DFT results

r2SCAN+U, of the electrons alone, at long wavelengths gives W3TeO12 (space group P1) an optical birefringence of 0.019 and a refractive index of 2.288.
r2SCANh, of the electrons alone, at long wavelengths gives NaTlS₂ (space group Pna2₁) an optical birefringence of 0.075 and a refractive index of 2.200.
HSEsol, of the electrons alone, at long wavelengths predicts that Mg₂CdSe₃ (space group Cc) has an optical birefringence of 0.006 and a refractive index of 2.190.
HSE06, on the structure from r2SCAN+rVV10, of the electrons alone, at long wavelengths gives K₂TlGdI₆ (space group C2) an optical birefringence of 0.065 and a refractive index of 1.854.
HSE06, on the structure from r2SCAN+rVV10, of the electrons alone, at long wavelengths gives Ba₂CuO₃ (space group Immm) an optical birefringence of 0.381 and a refractive index of 2.136.
HSEsol, of the electrons alone, at long wavelengths predicts that Cu₃TaTe₃S (space group R3m) has an optical birefringence of 0.124 and a refractive index of 2.683.
r2SCAN, of the electrons alone, at long wavelengths predicts that wurtz-stannite Li₂CdGeO₄ has an optical birefringence of 0.075 and a refractive index of 1.815.
r2SCAN, of the electrons alone, at long wavelengths predicts that CsK₂Sc(PO₄)₂ (space group P3̄m1) has an optical birefringence of 0.037 and a refractive index of 1.687.
r2SCAN, of the electrons alone, at long wavelengths predicts that Sc₂TiO₅ (space group Amm2) has an optical birefringence of 0.031 and a refractive index of 2.097.
r2SCANh, of the electrons alone, at long wavelengths gives Ba3Ta2O8 (space group R-3m) an optical birefringence of 0.029 and a refractive index of 1.833.
r2SCAN+U, of the electrons alone, at long wavelengths gives pyrochlore Y2Ge2O7 (space group Fd-3m) an optical birefringence of 0.000 and a refractive index of 2.020. When Y2Ge2O7 (P41212) is measured, the refractive index is 1.84.
HSE06, of the electrons alone, at long wavelengths gives Ca₃Mo₂O₉ (space group C2/c) an optical birefringence of 0.132 and a refractive index of 2.045.
HSEsol, of the electrons alone, at long wavelengths predicts that ordered Mg₀.₇₅Zn₀.₂₅Te (space group P4̄3m) has an optical birefringence of 0.000 and a refractive index of 2.361.
r2SCAN, of the electrons alone, at long wavelengths predicts that Ag₂CdSnSeS₃ (space group Cm) has an optical birefringence of 0.071 and a refractive index of 2.723.
HSE06, on the structure from r2SCAN, of the electrons alone, at long wavelengths predicts that Mg₃MnS₄ (space group P4̄3m) has an optical birefringence of 0.000 and a refractive index of 1.994.
HSEsol, of the electrons alone, at long wavelengths gives K3SbSe4 (space group R3c) an optical birefringence of 0.023 and a refractive index of 2.052.